First-principles data

We ran PBEsol on a (11-20)-oriented surface of Au2AgInSb in P3m1 (6.4 Å thin film) (remark: doubtful) and found that its near-Fermi-level density of states (DOS, window half-width ≈ 0.2 eV) is 0.369 states/eV per atom.
We ran SG4 on a (010)-oriented surface of InGaAs2 in Amm2 (8.2 Å thin film) and found that its near-Fermi-level density of states (DOS, window half-width ≈ 0.2 eV) is 0.383 states/eV per atom.
We ran r2SCAN+D3(BJ) on a (110)-oriented surface of TiNbPdZn in P4mm (4.0 Å thin film) (remark: doubtful) and found that its near-Fermi-level density of states (DOS, window half-width ≈ 0.2 eV) is 0.896 states/eV per atom.
When HoCoGe2 in Cmcm is calculated with N12, the near-Fermi-level density of states (DOS, window half-width ≈ 0.2 eV) is 1.153 states/eV per atom, the spin polarization ratio near the Fermi energy is -53.25 % and the highest spin moment of any atom is 3.434 Bohr magnetons.
When SrGa5 in P6/mmm is calculated with optPBE-vdW, the near-Fermi-level density of states (DOS, window half-width ≈ 0.2 eV) is 0.439 states/eV per atom.
We ran HSE06 on the (10-10) surface of La3IrNi2Zn3 in P-62m (12.3 Å film) and found that its near-Fermi-level density of states (DOS, window half-width ≈ 0.2 eV) is 0.571 states/eV per atom.
We ran HSE06 on a (0001)-oriented surface of hexagonal UPt3 (7.4 Å thin film) and found that its near-Fermi-level density of states (DOS, window half-width ≈ 0.2 eV) is 0.111 states/eV per atom, its spin polarization ratio near the Fermi energy is 4.32 % and its highest spin moment of any atom is 1.922 Bohr magnetons.
We ran PBEsol on a (110)-oriented surface of Ti5WRu4 in P4/mmm (8.6 Å thin film) and found that its near-Fermi-level density of states (DOS, window half-width ≈ 0.2 eV) is 0.922 states/eV per atom.
We ran r²SCAN on a (001) film of VFe2Pt2 (about 8 Å thick ({110} on the underlying tetragonal axes), with Ni for the outermost Pt) (remark: doubtful) and found that its near-Fermi-level density of states (DOS, window half-width ≈ 0.2 eV) is 0.941 states/eV per atom, its spin polarization ratio near the Fermi energy is -52.00 % and its highest spin moment of any atom is 3.013 Bohr magnetons.
When a (100)-oriented surface of RuRh2Pt in I4/mmm (9.5 Å thin film) is calculated with r²SCAN, the near-Fermi-level density of states (DOS, window half-width ≈ 0.2 eV) is 1.295 states/eV per atom.
When a (010) film of Cu5Sb (about 8 Å thick, with Bi for the outermost Sb) is calculated with LDA (remark: doubtful), the near-Fermi-level density of states (DOS, window half-width ≈ 0.2 eV) is 0.237 states/eV per atom.
When a (110)-oriented surface of WVO4 in I4_1md (9.4 Å thin film) is calculated with OFR2, the near-Fermi-level density of states (DOS, window half-width ≈ 0.2 eV) is 0.319 states/eV per atom.
When a (11-20)-oriented surface of RuRh3Co2 in P3m1 (5.3 Å thin film) is calculated with PBEsol, the near-Fermi-level density of states (DOS, window half-width ≈ 0.2 eV) is 1.663 states/eV per atom, the spin polarization ratio near the Fermi energy is -9.23 % and the highest spin moment of any atom is 1.921 Bohr magnetons.
We ran PBEsol on Ca2Pd3 in P4/mbm (remark: doubtful) and found that its near-Fermi-level density of states (DOS, window half-width ≈ 0.2 eV) is 0.341 states/eV per atom.
When HgSbAs in R3m is calculated with HSE06, the near-Fermi-level density of states (DOS, window half-width ≈ 0.2 eV) is 0.234 states/eV per atom and the mean Fermi speed is 8.823 10⁵ m/s.
When Ba2YS3 in P-3m1 is calculated with PBEsol, the near-Fermi-level density of states (DOS, window half-width ≈ 0.2 eV) is 0.290 states/eV per atom, the Voigt–Reuss–Hill shear modulus is 35.07 GPa, the Hill-averaged Young's modulus is 88.45 GPa, the C11 is 100.4 GPa, the C12 is 30.98 GPa and the C13 is 47.55 GPa.